First-principles data

We ran r²SCAN with HSE06 band edges on zinc-site iridium in MgZn3Se4 (space group P-43m, cubic) (chemically ordered alloy) and found that its ZPL energy for electron capture by the +1 charge state is 1.72 eV, its relaxation energy for electron capture in charge state +1 is 0.36 eV, its avg. phonon energy (e⁻ capture at q = +1) is 23 meV, its lower bound on the Huang–Rhys factor S for electron capture in charge state +1 is 15.9, its classical electron capture barrier ΔE_b (initial charge +1) is 1.29 eV and its PL band width W(300 K) for electron capture by the +1 state is 0.33 eV.

We ran HSE06 hybrid DFT on gallium-site tungsten in InGaZnO4 (IGZO) (space group P2/m, monoclinic) (Ga and Zn ordered in rows, charge +1, spin 1, about Cs symmetry, nucleus: O with 1 Ga at 1.92 Å, 1 W at 1.93 Å and 1 Zn at 2.04 Å, 1.93 Å from the atom with the most spin, mean of 2 alike) and found that its isotropic ¹⁷O HFCC is -1.47 MHz, its anisotropic ¹⁷O hyperfine coupling constant b (A∥ = a + 2b) is -5.73 MHz, its nuclear quadrupole coupling constant of ¹⁷O is 5.48 MHz, its asymmetry parameter of the electric-field-gradient (EFG) tensor is 0.32, its ∫(ρ↑ − ρ↓) dV over the atom's Voronoi cell is 0.087 electrons and its N_p↑ − N_p↓ in the atom's PAW sphere is 0.031 electrons.

We ran rev-vdW-DF2 on the band of the symmetric Si-C stretch of CH3 bonded to Si (one mode per cell) at the reacting site after the step Ge-H* + SiMe3(NMe2) → Ge-SiMe3* + HNMe2 on Ge(111), with one H on each top Ge atom (1.2 nm² cell) (remark: the product may have lower forms) and found that its harmonic frequency is 609 1/cm.

When zirconium-site tin in m-zirconia (charge -1, spin 1/2, about C1 symmetry, nucleus: O with 3 Zr at 2.13 to 2.23 Å and 1 Sn at 2.34 Å, 2.34 Å from the atom with the most spin) is calculated with r²SCAN on HSE06 geometries (remark: this charge is never the stable one; in a test radical the isotropic part was over 25% off the all-electron value), the isotropic ¹⁷O HFCC is -48.8 MHz and the anisotropic ¹⁷O hyperfine coupling constant b (A∥ = a + 2b) is -6.54 MHz.

We ran r2SCAN meta-GGA on a Zn atom (bonded to 4 O; 3.38 Å from the defect) at interstitial H (charge -1; as a hydroxyl; nearest metals In at 2.2 Å, In at 2.5 Å, Zn at 2.5 Å, In at 2.9 Å and Zn at 3.2 Å) in amorphous In-Zn oxide (In:Zn = 2:1) (remark: such values missed their lab check; a learned potential made the glass; it may ionize in a larger cell; metals trap two of the electrons, and in HSE06 such forms are almost never as stable as charge +1) and found that its QCC C_Q for Zn-67 is 21.4 MHz and its EFG tensor asymmetry is 0.61.

When an Os adatom on W(100) is calculated with transition-state theory on r²SCAN+rVV10 (remark: this method missed its lab check on barriers; the slab's magnetism may be an artefact), the jump rate per path along the easiest diffusion direction at 25 °C is 1.3e-20 s⁻¹, the jump rate per path along the easiest diffusion direction at 100 °C is 3.7e-14 s⁻¹, the jump rate per path along the easiest diffusion direction at 250 °C is 8.9e-07 s⁻¹ and the jump rate per path along the easiest diffusion direction at 400 °C is 0.011 s⁻¹.

When the reaction Si3H8* → SiH3SiHSiH3* + H* on Si-terminated NbSi2(10-12) precovered with 7.8 CH3 per nm² (surface cell area 1.53 nm²) is calculated with harmonic transition-state theory on RPBE//rev-vdW-DF2 (remark: the surface itself rearranges; it may split as it lands; the barrier may be too high, as the path starts above the reactants' lowest state; the layer rearranges into a higher form than its reference, and a lower one may exist; may include a further rebuilding of the surface; the reactant is unbound in this method, so this means little), the log10 k_f(200 °C) in s⁻¹ is -14.4, the log10 k_f(300 °C) in s⁻¹ is -10.1 and the log10 k_f(400 °C) in s⁻¹ is -7.0.

We ran DD-r²SCAN + one-dimensional multiphonon theory with HSE06 coupling on aluminum-site hafnium in AlN (aluminum nitride) (spin state with total moment 0 μB for defect charge +1 and 1 μB for defect charge 0) (remark: from an extrapolated curve; such values missed their lab check badly, and real capture can be far faster) and found that its σ_n(T = 300 K) for direct multiphonon capture of an electron at a defect of charge +1 is 2.6e-14 cm².

When the reaction H2 → H* + H* (dissociative adsorption) on bare wurtzite ZnO(10-10) (1.34 nm² cell) is calculated with r²SCAN+rVV10 (remark: a product with both H on O may be much lower; charges from the smooth valence density), the Σq_Bader over the gas-derived atoms, products adsorbed is 0.27 e.

We ran r²SCAN+rVV10 on a short-circuited TiN(111)/Al0.67Sc0.33N(0001)/TiN(111) capacitor with a wurtzite film and Ti-terminated electrodes (8 cation planes thick, ordered alloy with zigzag chains of the rarer cation, rock-salt TiN strained to fit the film, single domain, with Al in place of the metal of the electrode's first plane at its top interface, polarized away from the top interface) (remark: not checked against measurements; the electrode is strained by up to 5.6%; an interface reacted) and found that its top-interface electron Schottky barrier shift with respect to the unmodified interface is -0.16 eV.

We ran PBEsol ΔSCF on HSE06 geometries on a Hf atom (bonded to 6 O at 2.00 to 2.33 Å; 2.2 Å from the defect's centre; at the interface) at an O vacancy (charge +2; 0.1 Å into the amorphous HfO2 from the interface) in a stack of amorphous HfO2 on amorphous In3GaZn2O8 (remark: atoms' shifts narrowly missed their lab check; one small model of the interface; includes a wider rearrangement of the stack; atoms move off their sites; the frozen core made Hf's shifts 21% too large in test molecules) and found that its Hf 4f chemical shift from the average binding energy in the bulk-like region of the amorphous HfO2 in the absence of the defect is 0.22 eV, its Hf 4f ΔBE (initial-state part, ref. mean BE inside a-HfO2 without the defect) is 0.21 eV and its total minus initial-state Hf 4f BE shift, both measured from the mean line inside the amorphous HfO2 with the defect absent is 0.01 eV.

When interstitial H in amorphous In-Al-Zn oxide (In:Al:Zn = 3:1:2) (mean over sites) is calculated with HSE06 (relaxed in HSE06) (remark: a learned potential made the glass; not checked against measurements), the E_a,min (single proton hop to another O, q = +1) is 0.68 eV.